DFT results

| formula | case | functional | remark | oxygen-17 quadrupolar coupling C_Q [MHz] | EFG asymmetry parameter η |
|---|---|---|---|---|---|
| amorphous form of InGaZnO₄ | O atom (bonded to 2 Ga and 1 Zn; 3.84 Å from the defect) at an O vacancy (charge 0; the missing O was bonded to 1 Ga and 2 Zn; nearest metals Zn at 1.6 Å, Ga at 1.7 Å, Zn at 1.8 Å, Zn at 2.7 Å and Zn at 3.3 Å) | DFT-r2SCAN | such values missed their lab check; a learned potential made the glass | 5.11 | 0.13 |